DFT results

pristine p(2×2)-reconstructed Si(100) with buckled dimers, surface Si atom (bonded to 3 Si, and to C of the adsorbate; 0.3 Å below the adsorbate-free surface's top heavy atom; one of 2 alike) beside reacted Pt(MeCp)Me3 (split into C8H13Pt (on Si) and CH3 (on Si)), adsorbed at an areal density of 0.85/nm² | r2SCAN+rVV10 (remark: other products may be lower) | length of the shortest silicon–silicon bond 2.34 Å | largest bond length d(Si–Si) 2.42 Å | interatomic distance of the Si-C bond (substrate to adsorbate) 1.90 Å